At the PET-OMat-S+D3(BJ) (machine-learned potential) level, TiSi2-type RuAl2 (uniaxially strained by +3.6% along [010]) shows a volume of 13.9 Å³ per atom. At the hybrid DFT (HSE06) level, IrAg7 in Fm-3m, no. 225 shows a volume of 17.0 Å³ per atom. At the HSE06+D3(BJ) level, C3H20N4O10 in Fmm2 (at 2 GPa) shows a calculated smallest direct gap of 6.917 eV. At the DFT (PBEsol) level, Mn2CoSi3 in Cmmm, no. 65 (remark: not the ground state) shows a formation energy of -0.36 eV per atom. At the SevenNet-0 (machine-learned potential) level, CdHg3Zn4S8 in P3m1, no. 156 shows a bulk modulus of 57 GPa. According to HSE06+D3, GeCl3F3Si in C2/m, no. 12 has a calculated band gap of 6.41 eV. According to DFT (PBEsol), TiSiC2 in P-4m2 has a calculated smallest direct gap of 0.364 eV. At the SG4 level, LiHg2TlS4 in I-42m, no. 121 (remark: without LO-TO splitting) shows a highest zone-center phonon of 360 cm⁻¹. At the DFT (r2SCAN) level, Ca2PtRhSi2 in P21/m, no. 11 (ε_biax = -0.75% in the (001) plane) shows a lattice constant a of 7.196 Å, a lattice constant b of 4.017 Å, a lattice constant c of 8.146 Å, a density of 6.125 g/cm³, a mean distance to the nearest neighbour of 2.635 Å and a shortest distance from Pt to its first shell of neighbours of 2.476 Å. At the PET-MAD-S 1.6 (machine-learned potential) level, TaMo3SSe7 in Pm, no. 6 (remark: doubtful: it includes the strain energy of another functional's geometry) shows a formation energy of -0.82 eV per atom. According to DFT (PBEsol), Mg3Cd2HgSe6 in P3m1 (at 8 GPa) has an electron effective mass of 0.12 electron masses. At the SevenNet-l3i5 (machine-learned potential) level, Ir8Ni in I4/mmm, no. 139 (ε_biax = -1% in the (110) plane) shows a volume of 14.2 Å³ per atom. According to MS2, NiPt3 in P4/nmm, no. 129 (remark: doubtful: it includes the strain energy of another functional's geometry) has a formation energy of -0.04 eV per atom. According to DFT (r2SCAN), Ni2Ge2TeSe in P21, no. 4 has a mean distance from the Ni site to its 6 nearest neighbours of 2.462 Å. According to PET-OMat-S (machine-learned potential), Na2CuBr4 in Cmmm, no. 65 has a formation energy of -1.10 eV per atom. According to HSE06+D3(BJ), niobium disulfide in R-3m, no. 166 (uniaxially strained by -1% along [11-20]) has a calculated band gap of 0.00 eV. Experimentally, unstrained NbS2 (phase not stated) has a band gap of 0 eV (a metal, no gap). At the DFT (r2SCAN) level, silver bifluoride in P63/mmc, no. 194 shows an elastic constant C33 of 70.55 GPa, an elastic constant C44 of 2.25 GPa, a Poisson's ratio (Hill average) of 0.479 and a longitudinal speed of sound in a polycrystal of 3.319 km/s. According to DFT (r2SCAN), CdHfF6 in P4/mmm has a volume of 19.5 Å³ per atom. At the HSE06+D3(BJ) level, CS2 in P42/mnm (at 1.5 GPa) shows a calculated band gap of 3.27 eV. According to rVV10, CS14 in R-3m, no. 166 has an electron effective mass of 0.50 electron masses. According to DFT (PBEsol), Sc2In3YN6 in P3m1, no. 156 (remark: without LO-TO splitting) has a highest zone-center phonon of 598 cm⁻¹. At the AM05 level, RbNaBa2P2 in P-4m2, no. 115 (remark: without LO-TO splitting) shows a highest zone-center phonon of 210 cm⁻¹. According to HLE17, 2H-WTe2 in P63/mmc (-1.5% uniaxial strain along [11-20]) has a median energy of the optical transitions of 3.264 eV. According to DFT (r2SCAN), Au3NO3Se in R3c has a lowest optical phonon at the zone centre (negative if imaginary) of 38.21 cm⁻¹.